formula & symmetry & case & functional & vacuum work function [eV] \\
\hline
MnCo$_{2}$Ga$_{3}$ & No. 123 & (103) facet & DFT (r2SCAN) & 4.65 \\
HfMoGe & No. 62 & (112) facet & DFT-PBEsol & 4.28 \\
PtBiSb & No. 198 & (100) facet & DFT (r2SCAN) & 4.46 \\
Pt$_{3}$Ga & No. 127 & (100) facet & DFT (r2SCAN) & 5.07 \\